Compound	Symmetry	System	Theory	Remark	Result
(10$\bar{1}$0) face of α-quartz SiO$_{2}$ carrying 7.6 vicinal silanol groups per nm²	-	etch step (*O)3Si(OH) + HF(g) + NH3(g) → (*O)2SiF(OH) + *OH + NH3(g) (HF breaking the Si-O back bond, with NH3 as the proton's relay), 1.31 nm² cell	transition-state theory on HSE06-D3(BJ)//r²SCAN+rVV10 with a CCSD(T) cluster correction	r2SCAN+rVV10 missed its lab check on barriers; a higher saddle may lie on the way; a proton is already shared or passed in the adsorbed state; the products lie above the transition state	log10 of the rate constant in s⁻¹ for passage from the adsorbed state through the TS at 25 °C -18.1; log10 of the rate constant in s⁻¹ for passage from the adsorbed state through the TS at 250 °C -4.7; log10 of the rate constant in s⁻¹ for passage from the adsorbed state through the TS at 600 °C 2.5
monoclinic HfO$_{2}$	P2$_{1}$/c, #14	complex of an interstitial N atom and a Ta-for-Hf substitution, charge -3, spin 1/2, about C1 symmetry, nucleus: Hf with 7 O at 2.04 to 2.24 Å, 3.48 Å from the atom with the most spin	r²SCAN on HSE06 geometries	hardly checked against measurements for such a metal; the isotropic part lacks core polarization	¹⁷⁷Hf isotropic hyperfine parameter a$_{iso}$ 8.72 MHz; ¹⁷⁷Hf dipolar HFC A$_{dip}$ (A∥ = A$_{iso}$ + 2A_dip) -0.29 MHz